Calculated properties

magnetite (Fe3O4) (Fd-3m) by r2SCAN meta-GGA → average DOS within approximately ±0.4 eV of the Fermi level 0.446 states/eV per atom, degree of spin polarisation around E_F -74.52 %, maximum atom-resolved spin moment 3.805 μ_B [lab value: ordered moment = 4 μB (powder, for Fe, 298 K, A (tetrahedral) site, room temperature uncertain)]
Fe7NiB4 (Amm2) by DFT (PBEsol) → average DOS within approximately ±0.4 eV of the Fermi level 0.784 states/eV per atom, degree of spin polarisation around E_F -19.26 %, maximum atom-resolved spin moment 2.054 μ_B
PbGe2SnTe5 (P3m1), P3m1 order with 10% unlike pairs by rev-vdW-DF2 → average DOS within approximately ±0.4 eV of the Fermi level 0.537 states/eV per atom, total energy minus that of the P3m1 configuration in which 20% of pairs are unlike 5.032 meV atom⁻¹
MnGa4 (Im-3m), +3.6% biaxial strain in the (001) plane, other dimensions held by DFT (PBEsol) (remark: doubtful) → average DOS within approximately ±0.4 eV of the Fermi level 0.369 states/eV per atom, strain energy 29.15 meV atom⁻¹
IrRu₂NbO₈ (Imm2, orthorhombic), at a pressure of 10 GPa by r2SCAN meta-GGA → average DOS within approximately ±0.4 eV of the Fermi level 0.439 states/eV per atom
Zr₂CN (P4/mmm, tetragonal) by LDA (VWN) → average DOS within approximately ±0.4 eV of the Fermi level 0.258 states/eV per atom
V₇Ta₃Si₆ (P6̄2m, hexagonal), fixed Ta₃V₇Ge₆ cell by SCAN → average DOS within approximately ±0.4 eV of the Fermi level 0.673 states/eV per atom
Ti₂NbHfO₈ (Cmmm, orthorhombic) by optB88-vdW → average DOS within approximately ±0.4 eV of the Fermi level 0.485 states/eV per atom, degree of spin polarisation around E_F 30.16 %, maximum atom-resolved spin moment 0.274 μ_B
Ti₄ScHf₃Si₈ (Pm, monoclinic), biaxially strained by +0.8% in the (001) plane by DFT (PBE) → average DOS within approximately ±0.4 eV of the Fermi level 0.408 states/eV per atom
Nb₅ZrCN₅ (P3m1, trigonal), at a pressure of 8 GPa by PW91 → average DOS within approximately ±0.4 eV of the Fermi level 0.410 states/eV per atom
LiRu6P4 (P-6m2) by WC → average DOS within approximately ±0.4 eV of the Fermi level 0.618 states/eV per atom
HfMoSi (Pnma), +3.38% shear strain between [100] and [010] by DFT-LDA → average DOS within approximately ±0.4 eV of the Fermi level 0.439 states/eV per atom